Calculated properties

Na2CoO3 [No. 36] was studied in the RPA on the volume (on r2SCAN's orbitals), where its volume in the random-phase approximation equals 14.31 Å³/atom.
KSbS2 [No. 15] was studied in the RPA on the volume (on r2SCAN's orbitals), where its volume in the random-phase approximation equals 28.55 Å³/atom.
NaLa2TaO6 [No. 14] was studied in the RPA on the volume (on PBEsol's orbitals), where its volume in the random-phase approximation equals 13.81 Å³/atom.
Within the RPA on the volume (on r2SCAN's orbitals), YPaO4 [No. 141] is found to have a volume in the random-phase approximation of 12.77 Å³/atom.
LiRh [P-6m2] was studied in the RPA on the volume (on r2SCAN's orbitals), where its volume in the random-phase approximation equals 13.20 Å³/atom.
Within the RPA on the volume (on r2SCAN's orbitals), Li2MgHfO4 [No. 119] is found to have a volume in the random-phase approximation of 9.76 Å³/atom.
Within the RPA on the volume (on r2SCAN's orbitals), MgSnF6 (magnesium hexafluorostannate) [No. 148] is found to have a volume in the random-phase approximation of 13.23 Å³/atom.
RbH3P2O6 [No. 2] was studied in the RPA on the volume (on r2SCAN's orbitals), where its volume in the random-phase approximation equals 13.04 Å³/atom.